Calculated properties

HSE06 hybrid DFT gives triclinic Mo3O4(PO4)3 in #2 a sizes of the largest moments within atomic spheres (Mo) of 0.42 μB.
HSE06 hybrid DFT gives monoclinic PbPdF5 in #15 a sizes of the largest moments within atomic spheres (Pd) of 0.58 μB.
HSE06 hybrid DFT predicts that BaYbCo4O7 in Cc has a sizes of the largest moments within atomic spheres (Co) of 2.85 μB, a sizes of the largest moments within atomic spheres (Yb) of 0.99 μB and a sizes of the largest moments within atomic spheres (O) of 0.22 μB.
HSE06 hybrid DFT predicts that hexagonal AgNiSe2 in #194 has a sizes of the largest moments within atomic spheres (Ni) of 1.15 μB.
HSE06 hybrid DFT predicts that monoclinic V3O4F2 in #7 has a sizes of the largest moments within atomic spheres (V) of 1.50 μB.
HSE06 hybrid DFT gives RuIrO4 in Cmmm a sizes of the largest moments within atomic spheres (Ru) of 0.97 μB and a sizes of the largest moments within atomic spheres (Ir) of 0.43 μB.
HSE06 hybrid DFT predicts that triclinic CoV3(PO4)4 in #1 has a sizes of the largest moments within atomic spheres (Co) of 2.58 μB and a sizes of the largest moments within atomic spheres (V) of 1.53 μB.
HSE06 hybrid DFT gives cubic Cs2KUCl6 in #225 a sizes of the largest moments within atomic spheres (U) of 2.71 μB.
HSE06 hybrid DFT predicts that Mg2VO3 in Immm has a sizes of the largest moments within atomic spheres (V) of 2.19 μB.
HSE06 hybrid DFT predicts that monoclinic CeAsOSe2 in #11 has a sizes of the largest moments within atomic spheres (Ce) of 0.90 μB.
HSE06 hybrid DFT gives monoclinic Ag3HgF7 in #8 a sizes of the largest moments within atomic spheres (Ag) of 0.60 μB and a sizes of the largest moments within atomic spheres (F) of 0.14 μB.
HSE06 hybrid DFT predicts that rhombohedral NiSnO3 in #161 has a sizes of the largest moments within atomic spheres (Ni) of 1.70 μB.
HSE06 hybrid DFT predicts that monoclinic C18H8N5S2 in #11 has a sizes of the largest moments within atomic spheres (N) of 0.11 μB.
HSE06 hybrid DFT gives Li2CaYF8 in I-4 a sizes of the largest moments within atomic spheres (F) of 0.14 μB.
HSE06 hybrid DFT gives monoclinic Ca3CoRhO6 in #15 a sizes of the largest moments within atomic spheres (Co) of 2.69 μB, a sizes of the largest moments within atomic spheres (Rh) of 0.53 μB and a sizes of the largest moments within atomic spheres (O) of 0.10 μB. In the lab, Ca3CoRhO6 (R-3c) shows an ordered moment of 3.7 μB (for Co, along c, ordered trigonal prismatic Co site, neutron diffraction).
HSE06 hybrid DFT gives monoclinic K2PbNiO4 in #5 a sizes of the largest moments within atomic spheres (Ni) of 1.64 μB.
HSE06 hybrid DFT predicts that Fe4OF7 in P21 has a sizes of the largest moments within atomic spheres (Fe) of 3.85 μB and a sizes of the largest moments within atomic spheres (O) of 0.18 μB.
HSE06 hybrid DFT predicts that rhombohedral BiNiIn2O6 in #146 has a sizes of the largest moments within atomic spheres (Ni) of 1.69 μB, a sizes of the largest moments within atomic spheres (O) of 0.14 μB and a sizes of the largest moments within atomic spheres (Bi) of 0.11 μB.
HSE06 hybrid DFT predicts that rhombohedral Cu2NiMn3O8 in #166 has a sizes of the largest moments within atomic spheres (Mn) of 2.91 μB, a sizes of the largest moments within atomic spheres (Ni) of 1.68 μB, a sizes of the largest moments within atomic spheres (Cu) of 0.23 μB and a sizes of the largest moments within atomic spheres (O) of 0.11 μB.
HSE06 hybrid DFT gives tetragonal Mg30ZnTiO32 in #123 a sizes of the largest moments within atomic spheres (Ti) of 1.33 μB.
HSE06 hybrid DFT predicts that GaCrWO6 in P42nm has a sizes of the largest moments within atomic spheres (Cr) of 2.44 μB.
HSE06 hybrid DFT gives Na2AlF6 in P21/c a sizes of the largest moments within atomic spheres (F) of 0.25 μB.
HSE06 hybrid DFT gives tetragonal ScPaV2O8 in #82 a sizes of the largest moments within atomic spheres (V) of 0.74 μB.
HSE06 hybrid DFT predicts that monoclinic Sr2AlS8O28 in #14 has a sizes of the largest moments within atomic spheres (O) of 0.13 μB.
HSE06 hybrid DFT predicts that monoclinic Mn2SnF8 in #12 has a sizes of the largest moments within atomic spheres (Mn) of 4.26 μB.
HSE06 hybrid DFT gives CeAsO4 in P21/c a sizes of the largest moments within atomic spheres (Ce) of 0.95 μB.
HSE06 hybrid DFT gives Ca2LaPtO6 in P21/c a sizes of the largest moments within atomic spheres (Pt) of 0.40 μB and a sizes of the largest moments within atomic spheres (O) of 0.11 μB.
HSE06 hybrid DFT gives monoclinic SrCa2CoF8 in #10 a sizes of the largest moments within atomic spheres (Co) of 2.73 μB.
HSE06 hybrid DFT predicts that Cr(SeO3)F in P-1 has a sizes of the largest moments within atomic spheres (Cr) of 2.42 μB.
HSE06 hybrid DFT predicts that rhombohedral RbBa2Ni2F9 in #160 has a sizes of the largest moments within atomic spheres (Ni) of 1.74 μB.
HSE06 hybrid DFT predicts that monoclinic LiMn2O4 in #12 has a sizes of the largest moments within atomic spheres (Mn) of 3.35 μB.
HSE06 hybrid DFT predicts that monoclinic Ba2LaMoO6 in #14 has a sizes of the largest moments within atomic spheres (Mo) of 0.51 μB.